At the DFT-PBEsol level, CaMg₅Pt₆ in Cmmm, orthorhombic shows a lowest optical phonon frequency at Γ (imaginary shown as negative) of 76.62 cm-1.

According to HISS, the (101) surface of HfTiCu in P4/mmm, tetragonal (11.7 Å film) (remark: doubtful: it includes the strain energy of another functional's geometry) has a specific surface energy of 2.39 J m-2.

According to HSEsol, the (100) surface of Hf₃CoGe₂ in Pnma, orthorhombic (15.8 Å film) has a DOS near EF (about ±0.2 eV) of 0.462 states/eV per atom.

According to N12, the (100) surface of Rh₂Sb in Pnma, orthorhombic (8.5 Å film) (remark: doubtful: it includes the strain energy of another functional's geometry) has a specific surface energy of 1.51 J m-2.

At the TASK level, a Mn-for-Fe substitution in Fe₂Pd₅ in P-1, triclinic (1 in 8) shows a DOS near EF (about ±0.4 eV) of 0.579 states/eV per atom, a spin polarisation near the Fermi level of -59.10 %, a total spin magnetic moment of the cell of 34.3 μB and a maximum atom-resolved spin moment of 4.274 μB.

At the DFT-HSE06 level, a Mn-for-Sn substitution in SnSb₂Te₄ in R-3m, rhombohedral (1 in 4) (remark: doubtful: it includes the strain energy of another functional's geometry) shows a substitution energy E_sub of -0.71 eV.

According to r²SCAN+D3(BJ), a neutral missing S atom (site 2 of 5) in ordered MoS₁.₂₅Se₀.₂₅Te₀.₅ in Pm, monoclinic (24-atom cell, from the pure elements) has a defect formation enthalpy ΔHf of 3.40 eV.

At the DFT-r2SCAN level, Hg₃Zn₁₂S₃AsSe₁₁ in Cm, monoclinic shows an a-axis lattice constant of 6.944 angstrom, a cell length b of 12.03 angstrom and a unit-cell parameter c of 16.86 angstrom.

According to r²SCAN+rVV10, a Pb-for-Al substitution in Ru₂CoCu₄Al in R3m, rhombohedral (1 in 4) has a substitution energy E_sub of 2.40 eV.

According to DFT-HSE06, Ta₈CuN₉ in R3m, rhombohedral (close pair) (remark: doubtful: it includes the strain energy of another functional's geometry) has a pair interaction energy (negative = attractive) of -1.115 eV.

According to DFT-r2SCAN, a K-for-Na substitution in sodium tetrachlorogallate (NaGaCl₄) in P2₁2₁2₁, orthorhombic (1 in 4) (remark: doubtful: it includes the strain energy of another functional's geometry) has a substitution energy E_sub of -0.54 eV.

At the HISS level, a freestanding sheet of ordered In₀.₅Ga₀.₅S₀.₅Te₀.₅ in R3m, rhombohedral (3 layers) shows a theoretical Eg^dir of 1.434 eV and a reciprocal of the direction-averaged inverse hole effective mass of 4.318 m₀.

According to SG4, W₁₃Cr₃ in Amm2, orthorhombic has a DOS near EF (about ±0.4 eV) of 0.599 states/eV per atom.

At the DFT-r2SCAN level, a neutral W interstitial in CuInW2O8 in P2 (24-atom cell, from the pure elements) shows a defect formation enthalpy ΔHf of 3.93 eV.

At the HSE12s level, a neutral S-on-P antisite in a sheet of AlPSiS (48-atom cell) (remark: doubtful: the cell's symmetry or starting geometry may have kept it from a lower structure) shows a theoretical largest energy gap near the Fermi level of 2.006 eV, a total spin magnetic moment of the cell of 1 μB and a maximum atom-resolved spin moment of 0.062 μB.

At the HISS level, a neutral O vacancy (6-fold site) in BaNi2Sn2O7 in I4/mmm (24-atom cell) (remark: not the ground state) shows a total spin magnetic moment of the cell of 8 μB and a maximum atom-resolved spin moment of 1.780 μB.

At the DFT (LDA) level, BaSrAg₆In in P3m1, trigonal shows a DOS near EF (about ±0.4 eV) of 0.428 states/eV per atom.

At the DFT-PBEsol level, AgTaSe₃ in Cmcm, orthorhombic shows a mean atomic volume of 20.5 Å^3/atom.

At the sX-LDA level, the (010) surface of BaAg₂HfSe₄ in I222, orthorhombic (11.4 Å film) shows an ionization energy of 6.32 eV.

At the DFT-PBEsol level, a Mg-for-Si substitution in Co₂AlSi₂ in P-3m1, trigonal (16.7% Mg) shows a DOS near EF (about ±0.4 eV) of 0.543 states/eV per atom.

According to rev-vdW-DF2, 1T-vanadium diselenide has a mean atomic volume of 19.7 Å^3/atom.

According to DFT-r2SCAN, Hf2TaMoSi2 in Pmc21 has an a-axis lattice constant of 3.532 angstrom, a cell length b of 8.302 angstrom and a unit-cell parameter c of 6.935 angstrom.

According to DFT-r2SCAN, a neutral missing Pd atom (site 1 of 4) in TaPd₉Zn₂ in P4/mmm, tetragonal (48-atom cell, from the pure elements) has a defect formation enthalpy ΔHf of 1.79 eV.

According to PBEsol+SOC, dinickel germanide (Ni₂Ge) in P6₃/mmc, hexagonal has a DOS near EF (about ±0.4 eV) of 0.568 states/eV per atom.

According to MACE-MPA-0 (machine-learned potential), a Cr-for-Mn substitution in LiCu₃MnSe₄ in P-43m, cubic (1 in 4) has a substitution energy E_sub of 0.04 eV.

According to HSE12, the (100) surface of V₇Ru in I4/mmm, tetragonal (8.4 Å film) has a theoretical electronic band gap of 0.00 eV.

According to rSCAN, a Na-for-K substitution in Rb₂KAg₃Sb₂ in R-3m, rhombohedral (1 in 4) (remark: doubtful: it includes the strain energy of another functional's geometry) has a substitution energy E_sub of 0.69 eV.

At the DFT-HSE06 level, an Al-for-Pb substitution in orthorhombic cesium lead chloride in Pnma, orthorhombic (12.5% Al) shows a theoretical largest energy gap near the Fermi level of 2.498 eV and a theoretical ε(lowest unoccupied) − ε(highest occupied) of 0.000 eV.

At the r²SCAN-L level, a neutral B interstitial in Zr6CoAs2 in P31m (27-atom cell) shows a DOS near EF (about ±0.4 eV) of 0.722 states/eV per atom.

At the r²SCAN+SOC level, the (010) surface of BaCa2Au2 in Cmc21 (14.6 Å film) (remark: doubtful: it includes the strain energy of another functional's geometry) shows a specific surface energy of 0.57 J m-2.

At the DFT-HSE06 level, the (0001) surface of FeCo₃Ni₃ in P6₃/m, hexagonal (10.0 Å film) shows a magnetic moment of 1.57 μB/atom.

According to r²SCAN+SOC, Sc₄PtPd₂Zn in R-3m, rhombohedral has a DOS near EF (about ±0.4 eV) of 0.651 states/eV per atom.